{"formula": "niobium iodide (NbI5)", "sg": "P-1", "xc": "r²SCAN+D3(BJ)", "me* [m₀]": 1.59}
{"formula": "GaSiO3", "sg": "P-31m", "case": "+2.25% shear strain between [1-100] and [0001]", "xc": "HSE06", "me* [m₀]": 0.40}
{"formula": "yttrium sulfide (Y2S3)", "sg": "Fddd", "case": "biaxially strained by -1% in the (001) plane", "xc": "r²SCAN", "me* [m₀]": 0.46}
{"formula": "CrGaB2O6", "sg": "R-3", "case": "uniaxially strained by +1.5% along [0001]", "xc": "AK13", "remark": "doubtful", "me* [m₀]": 4.60}
{"formula": "Sn3P4", "sg": "P-43m", "case": "+1.6% biaxial strain in the (111) plane", "xc": "PBEsol", "me* [m₀]": 0.32}
{"formula": "lanthanum tin telluride (LaSnTe3)", "sg": "P-31m", "xc": "rev-vdW-DF2", "me* [m₀]": 0.48}
{"formula": "COTe", "sg": "R3m", "case": "pressure: 0.5 GPa", "xc": "rVV10", "me* [m₀]": 0.88}
{"formula": "rubidium silver carbide (RbAgC2)", "sg": "P42/mmc", "xc": "PBEsol", "me* [m₀]": 0.39}
{"formula": "copper niobium vanadium oxide (Cu2NbVO6)", "sg": "R3", "case": "uniaxially strained by -1.5% along [0001]", "xc": "r²SCAN", "remark": "doubtful", "me* [m₀]": 2.18}
{"formula": "beryllium gallium telluride (BeGa2Te4)", "sg": "I-4", "case": "under biaxial strain of +2% in the (001) plane, other dimensions fixed", "xc": "PBEsol", "me* [m₀]": 0.35}
{"formula": "B2PAs", "sg": "R3m", "xc": "r²SCAN-L", "me* [m₀]": 0.31}
{"formula": "C20Br14N4", "sg": "P-1", "case": "pressure: 3 GPa", "xc": "LDA", "me* [m₀]": 1.31}
{"formula": "ordered Ga0.125Al0.875P0.25As0.75", "sg": "Pm", "case": "biaxially strained by +1% in the (100) plane", "xc": "r²SCAN", "me* [m₀]": 0.39}
{"formula": "ScCsTe2O8", "sg": "P-3m1", "xc": "r²SCAN", "me* [m₀]": 0.59}
{"formula": "GaBr2I", "sg": "C2/m", "xc": "r²SCAN", "me* [m₀]": 0.58}
{"formula": "lead cadmium chloride (Pb2CdCl6)", "sg": "P-31m", "xc": "TASK", "me* [m₀]": 0.85}
{"formula": "Cd3Al2S5Se", "sg": "R3", "xc": "r²SCAN", "me* [m₀]": 0.25}
{"formula": "PbB2Te4", "sg": "I422", "xc": "AM05", "remark": "doubtful", "me* [m₀]": 0.44}
{"formula": "MgZn2SSe2", "sg": "Cmc21", "xc": "r²SCAN", "me* [m₀]": 0.18}
{"formula": "ordered In0.3Ga0.3Al0.4P0.6As0.4", "sg": "Cm", "case": "in the In3Ga3Al4P6Sb4 lattice", "xc": "PBEsol", "me* [m₀]": 0.04}
{"formula": "Sr4SnGeO8", "sg": "Cmmm", "xc": "LAK", "me* [m₀]": 0.39}
{"formula": "HfZr2SiC4", "sg": "P3m1", "case": "at 5 GPa", "xc": "r²SCAN", "me* [m₀]": 0.53}
{"formula": "lead iron hydride (Pb2FeH6)", "sg": "Fm-3m", "xc": "optPBE-vdW", "me* [m₀]": 0.68}
{"formula": "CaSnO2", "sg": "Pmmn", "xc": "r²SCAN+rVV10", "me* [m₀]": 0.41}